Computed values

MgZr2Zn (space group Cm) by r2SCAN -> formation enthalpy -0.08 eV per atom
C₂₄H₂₀N₂O₁₀ (space group #1) by r2SCAN+rVV10 shifted to the HSE06 gap -> n(589 nm) at 39° from c 1.54, 589 nm refractive index along an indicatrix axis inclined at 28° to b 1.87, 589 nm refractive index along an indicatrix axis inclined at 42° to a 2.12
Sr2BiGeS5 (space group Cmc21) by r2SCAN+rVV10 -> K_0 48 GPa
barium titanium vanadium oxide (BaTiV₂O₈) (space group #12) by r2SCAN -> K_0 55 GPa
Sm2Pt3Ge5 (space group Ibam) by r2SCAN -> average QTAIM atomic volume of Sm 18.6 Å^3, average QTAIM atomic volume of Pt 22.7 Å^3, average QTAIM atomic volume of Ge 16.7 Å^3
BaAcO2Br (space group I4mm) by r2SCAN+rVV10 -> shortest Ac–O bond length 2.39 Å, shortest Ba–O bond length 2.55 Å, shortest Ac–Br bond length 3.70 Å
calcium tin fluoride (CaSnF₆) (space group #225) by r2SCAN -> calculated min. direct gap (incl. SOC) 6.66 eV
ordered Ba₀.₂₅Ca₀.₇₅Pd₂ (space group #156) by r2SCAN -> mean Bader effective charge Q_B of Ba 1.12 e, mean Bader effective charge Q_B of Ca 1.38 e, mean Bader effective charge Q_B of Pd -0.66 e